First-principles data

[DFT-LDA] Mg4Au3Ga (110) surface [P4/mmm, No. 123], film thickness 9.3 Å: work function = 4.23 eV
[OFR2] CuAl4 [R-3m], (10-11) surface, 9.7 Å film: work function = 4.16 eV
[DFT-LDA] Si3CGe2 (11-20) surface [P3m1, No. 156], film thickness 7.3 Å: work function = 4.90 eV
[HSE06 hybrid DFT] Nb2Pt3 (001) surface [Immm, No. 71], film thickness 7.1 Å: work function = 5.42 eV
[r2SCAN meta-GGA] CaZrP (100) surface [P4/nmm, No. 129], film thickness 10.3 Å: work function = 3.45 eV
[r2SCAN+D3(BJ)] V3Cu (010) surface [Cmmm, No. 65], film thickness 7.8 Å: work function = 4.55 eV
[r2SCAN meta-GGA] Hf4Zr2CN5 [C2/m], (010) surface, 9.6 Å film: work function = 2.99 eV
[BEEF-vdW] Ti5GeSb2 (101) surface [I4/mcm, No. 140], film thickness 9.2 Å: work function = 4.05 eV
[r2SCAN meta-GGA] Au4ZnGe (100) surface [Fddd, No. 70], film thickness 9.4 Å: work function = 4.64 eV
[DFT-LDA] LaPdGaAl2 (100) surface [Imm2, No. 44], film thickness 8.6 Å: work function = 4.05 eV
[HISS] CuAl5 (101) surface [P4/mmm, No. 123], film thickness 8.2 Å: work function = 3.86 eV
[HSE03+SOC] AuAsTe [Cm], (010) surface, 4.0 Å film: work function = 3.91 eV